{"compound": "monoclinic HfO₂", "space_group": "#14", "system": "S–Ta defect pair (S_O–Ta_Hf), charge 0, spin 1/2, on the O site with 3 Hf at a mean 2.08 Å, about C1 symmetry, nucleus: Hf with 7 O at 2.04 to 2.24 Å, 3.35 Å from the atom with the most spin", "method": "hybrid DFT (HSE06)", "remark": "hardly checked against measurements for such a metal; the isotropic part lacks core polarization", "smallest-magnitude principal value of the ¹⁷⁷Hf hyperfine tensor [MHz]": 17.5, "hafnium-177 hyperfine interaction tensor eigenvalue with the middle absolute value [MHz]": 18.5, "¹⁷⁷Hf HFC principal value Aii (greatest in magnitude) [MHz]": 18.9}